Calculated properties

[DFT (PBEsol)] SrCaZnS3 [Cmcm]: hole mass (harmonic mean over directions) = 0.582 m_e
[DFT-LDA] InGa3P4 [P-4m2]: hole mass (harmonic mean over directions) = 0.182 m_e
[r2SCAN meta-GGA] Rb2CaSe2O8 [R-3m], -0.75% biaxial strain in the (0001) plane (remark: doubtful): hole mass (harmonic mean over directions) = 4.226 m_e
[vdW-DF-cx] Sn3S5Te [P31m]: hole mass (harmonic mean over directions) = 0.733 m_e
[mBJ] SrAl2HfO6 [R32] (remark: doubtful): hole mass (harmonic mean over directions) = 1.820 m_e
[DFT (PBEsol)] Cs2Rb2KCuBi2 [R-3m] (remark: doubtful): hole mass (harmonic mean over directions) = 1.469 m_e
[DFT-LDA] MgInF5 [C2/c] (remark: doubtful): hole mass (harmonic mean over directions) = 3.687 m_e
[r2SCAN+rVV10] C10H4F2O2Te [Pnma]: hole mass (harmonic mean over directions) = 3.918 m_e